{"compound": "Si", "space_group": "Ia3̄", "system": "substitutional Al (AlSi), 1-in-32 replacement", "method": "DFT (LDA)", "remark": "doubtful: it includes the strain energy of another functional's geometry", "ΔE_sub [eV]": 0.4}
{"compound": "Cd₂AsP₃", "space_group": "C2", "system": "Ag dopant on a Cd site (AgCd), 1-in-8 replacement", "method": "DFT (LDA)", "remark": "doubtful: it includes the strain energy of another functional's geometry", "ΔE_sub [eV]": 0.9}
{"compound": "Cu₃TeS₃Cl", "space_group": "R3m", "system": "Br dopant on a Cl site (BrCl), 1-in-4 replacement", "method": "DFT (LDA)", "ΔE_sub [eV]": 0.3}
{"compound": "full-Heusler TiRu₂Al", "system": "Ga dopant on an Al site (GaAl), 1-in-8 replacement", "method": "DFT-r2SCAN", "ΔE_sub [eV]": 0.6}
{"compound": "B20 CoSi", "space_group": "P213", "system": "Ni substituting for Co, 1 in 16", "method": "DFT-PBEsol", "remark": "doubtful: it includes the strain energy of another functional's geometry", "ΔE_sub [eV]": 0.2}
{"compound": "Ga₃Al₃N₅P", "space_group": "P3m1", "system": "Ge dopant on a Ga site (GeGa) (site 2 of 3), 1-in-9 replacement", "method": "DFT-PBE", "ΔE_sub [eV]": 2.4}
{"compound": "TaSiC₂", "space_group": "P3m1", "system": "P dopant on a C site (PC) (next to 3 Si and 1 Ta), 1-in-18 replacement", "method": "MACE-MPA-0 (machine-learned potential)", "ΔE_sub [eV]": -0.6}
{"compound": "La3Sn", "space_group": "Pm-3m", "system": "Bi substituting for Sn, 1 in 8", "method": "PET-OMAD-S (machine-learned potential)", "ΔE_sub [eV]": -0.2}